Calculated properties

Q: What does HISS give for complex of one oxygen vacancy and 2 fluorine atoms near the m-HfO₂(001)/a-SiO₂ interface (defect depth 0.5 Å from interface 2, host m-HfO₂) (remark: one site in one model; shallow levels aren't counted; includes a wider rearrangement of the stack)?
A: The stable charge across the gap of monoclinic HfO2 is 0.00 e.